Formula; Symmetry; Case; Theory; Result; experimental value
Cu10Te4S13; I-42m; -; r²SCAN; calculated direct band gap 0.55 eV; -
CuSb2As2I; P-1; -; HSE; calculated direct band gap 0.46 eV; -
ordered AuI0.75Cl0.25; Cmm2; -; HSE; calculated direct band gap 2.36 eV; -
Lu2O3; Pnma; no spin; GGA-PBE; calculated direct band gap 3.85 eV; Lu2O3 (cubic, Ia-3): band gap 5.8 eV
Ba3P4O13; P-1; -; GGA-PBE; calculated direct band gap 4.78 eV; -
ordered NbBr3.5Cl0.5; Cc; -; HSE; calculated direct band gap 1.31 eV; -
SrSiOS2; P21; -; HSE; calculated direct band gap 5.47 eV; -
Ca2YTaO6; P21/c; -; GGA-PBE; calculated direct band gap 4.13 eV; -
CsHfF5; P4/mmm; -; HSE; calculated direct band gap 8.71 eV; -
NaNiInF6; P321; -; r2SCAN+U; calculated direct band gap 4.59 eV; -
NaNbS2; P63/mmc; -; HSE; calculated direct band gap 1.77 eV; -
cubic CsK2Sb; -; -; HSEsol; "calculated direct band gap 1.71 eV; calculated density 3.56 g/cc; energy relative to competing phases -6 meV atom⁻¹"; band gap 1.0 eV
rock-salt CsBr; -; -; r2SCAN+rVV10; calculated direct band gap 4.87 eV; CsBr (Pm-3m): band gap 7.3 eV
Ba2La6O11; P-3m1; -; HSE; calculated direct band gap 4.79 eV; -
Li2SrSn; P63mc; -; HSE; "calculated direct band gap 0.49 eV; calculated density 3.34 g/cc"; -
(HClO)(BrClO); P21; -; HSE; calculated direct band gap 3.09 eV; -
cubic perovskite RbVF3; -; -; r2SCAN+U; calculated direct band gap 3.43 eV; -
Pb2AuBr3F2; Cmcm; -; HSE; calculated direct band gap 2.91 eV; -
PbFe2(AsO4)2(OH)2; C2/m; -; r²SCAN; calculated direct band gap 1.49 eV; -
K3Au3As2; R-3m; -; HSE; calculated direct band gap 1.60 eV; -
Na2PdO2; Immm; -; HSE; calculated direct band gap 3.80 eV; -
delafossite CuTaN2; R-3m; -; HSE; "calculated direct band gap 1.83 eV; calculated density 9.12 g/cc; energy relative to competing phases 137 meV atom⁻¹"; -
Cs2CaMgF6; Fm-3m; -; r2SCAN0; "calculated direct band gap 10.91 eV; calculated density 4.58 g/cc; energy relative to competing phases 11 meV atom⁻¹"; -
Rb2TlGaF6; F-43m; -; HSE; "calculated direct band gap 6.99 eV; calculated density 4.94 g/cc; energy relative to competing phases 20 meV atom⁻¹"; -
Cs2AuO2Br; Cmcm; -; HSE; calculated direct band gap 3.57 eV; -
RbAuF4; I4/mcm; -; HSE; calculated direct band gap 4.74 eV; -
KV3O5; P-1; -; r2SCAN+U; calculated direct band gap 1.09 eV; -
stannite Cu2MnSnSe4; I-42m; -; r2SCAN+rVV10; calculated direct band gap 0.07 eV; Cu2MnSnSe4 (kesterite, I-4): band gap 0.88 eV (direct)
SrMgAsF; P4/nmm; -; r²SCAN; calculated direct band gap 1.94 eV; -
CsAg2F6; Aea2; -; r²SCAN; calculated direct band gap 0.63 eV; -
KAu3S2; R-3m; -; HSEsol; "calculated direct band gap 3.71 eV; calculated density 6.48 g/cc"; -
LiAlI4; P-42c; -; HSE; calculated direct band gap 4.57 eV; -